Q: What does GGA-PBE give for Pb₂AlNbO₆ (#123) ((100) in-plane biaxial strain of +1%)?
A: The c is 7.970 Å, the volumetric mass density is 8.248 g/cm³, the mean nearest-neighbour distance is 2.114 Å, the minimum first-shell coordination distance d_min of Nb is 1.978 Å, the maximum distance from Nb to its first-shell neighbors is 2.012 Å and the strain component in the direction normal to (100) is -0.691 %.

Task: estimate the HSE06 hybrid DFT result for inverse perovskite Ba₃PbO.
Answer: calculated bandgap 0.00 eV

Task: estimate the PET-OMat-S (machine-learned potential) result for GePbCSn (#156).
Answer: Hill shear modulus 10.80 GPa, polycrystalline Young's modulus (Hill) 30.32 GPa, second-order elastic constant C11 107.9 GPa, second-order elastic constant C12 43.59 GPa, second-order elastic constant C13 28.86 GPa and second-order elastic constant C33 71.98 GPa

Task: estimate the rev-vdW-DF2 result for CdSiS₂ (#187).
Answer: formation enthalpy -0.21 eV/atom